Computed values

crystal, space group, theory, result
Hf2ZnIn, I4/mmm, r²SCAN, mean Bader basin volume (Hf) 17.7 Å³; mean Bader basin volume (Zn) 19.0 Å³; mean Bader basin volume (In) 24.0 Å³
tetragonal NbRb2SCl5, "I4mm, #107", HSE, calculated band gap 2.89 eV